Simulation summary

According to DFT-LDA, Al0.75Sc0.25N (wurtzite), B content 8.33% of cation sites ((0001) monodomain film, in-plane biaxial strain +2%, a single quasi-random Al32Sc12B4N48 configuration) (remark: the same calculation in r2SCAN+rVV10 missed its lab check) has a piezoelectric strain coefficient d33,f of a clamped thin film, normal to the film plane of 18.63 pm/V. At the HSE06 on r2SCAN+rVV10 geometries level, Sc-doped wurtzite GaN with Sc on 41.7% of cation sites, confined to alternate (0001) planes (stress: 0, cell: Ga28Sc20N48, polarization reversal path: lowest found without constraints, formula units switched: 48) (remark: not checked against measurements) shows an activation barrier for ferroelectric switching of 68.4 meV per formula unit.